1. α-cristobalite SiO2(101) with 4.9 single silanols per nm², C atom (in C4H15HfN2O3Si; bonded to 3 H and N; C-N 1.45 Å) of the adsorbed product of the step Hf-O-H* + SiH(NMe2)3 → Hf-O-SiH(NMe2)2* + HNMe2 (earlier: HfCl4 binds at O-H and loses Cl as HCl, then H2O replaces the grafted group's Cl with OH, releasing HCl (three times)), coverage 0.61 per nm²: HSE06 ΔSCF on r²SCAN+rVV10 geometries (remark: not checked against measurements; the product may have lower forms) C 1s binding energy shift with respect to C bound to 3 H and one N in gaseous tris(dimethylamino)silane -0.09 eV